Task: estimate the r2SCAN+rVV10 result for Lu2MgSe4 (space group C2/m).
Answer: ρ 6.60 g/cm3 and E_coh 5.01 eV atom⁻¹

Task: estimate the r2SCAN+rVV10 result for LiNa₂As (space group F4̄3m).
Answer: ρ 2.78 g/cm3, signed distance to the hull of all other phases (positive above) 59 meV atom⁻¹ and E_coh 2.32 eV atom⁻¹